Calculated properties

When Li2TaNbO6 in #5 (+1% uniaxial strain parallel to [010]) is calculated with PBE, the longest distance from Nb to its first shell of neighbours is 2.080 Å and the mean transverse strain is -0.072 %.
We ran HSE06 on GaB2N2P in #156 (in the unit cell of AlB2N2P) and found that its calculated smallest direct gap is 2.309 eV.